* AlCdPd2 (space group Fm-3m, No. 225): DFT-PBEsol electronic density of states near the Fermi level (within about 0.4 eV) 0.370 states/eV per atom, highest phonon frequency at q = 0 for the cell used in the calculation 218.6 cm-1
* Hg2InLiS2Se2 (space group C2, No. 5), superlattice with 1/1 periodicity: hybrid DFT (HSE06) calculated band gap 1.48 eV
* InCrFCl2 (space group P4/mmm): vdW-DF2 electronic density of states near the Fermi level (within about 0.4 eV) 0.173 states/eV per atom, spin polarization near the Fermi level 99.98 %, maximum spin magnetic moment on a single atom 3.774 μB
* AuCu2 (space group Cmcm): BLYP (remark: doubtful: it includes the strain energy of another functional's geometry) ΔHf 0.02 eV atom⁻¹